Computed values

## cubic NbC, +1.5% uniaxial deformation along [001], cell otherwise fixed
r2SCAN results
resistivity times mean free path, ρλ (in the basal plane): 7.196 10⁻¹⁶ Ω m²
resistivity times mean free path, ρλ (along c): 7.307 10⁻¹⁶ Ω m²
energy relative to the unstrained cell: 4.884 meV/atom
uniaxial stress, positive in tension: 9.153 GPa

## rock-salt CaO in Fm-3m, +3.6% biaxial strain in the (001) plane, other dimensions held
r2SCAN results
mean electron mass: 0.59 m_e
expt.: unstrained CaO (phase not stated): electron mass 0.68 m_e (700 to 800 K, polaron, Hall mobility)

## L10 AlTi, uniaxially strained by +1% along [110]
PBEsol results
density of states within about 0.2 eV of the Fermi level: 0.899 states/eV per atom
mean Fermi velocity: 3.731 10⁵ m/s
Drude plasma energy (mean over directions): 4.908 eV
resistivity times mean free path, ρλ (mean over directions): 8.665 10⁻¹⁶ Ω m²
energy relative to the unstrained cell: 0.663 meV/atom
uniaxial stress, positive in tension: 1.243 GPa

## δ′-NbN in P63/mmc
PET-MAD-S 1.6 (machine-learned potential) results
lowest optical phonon at the zone centre (negative if imaginary): 174.8 cm⁻¹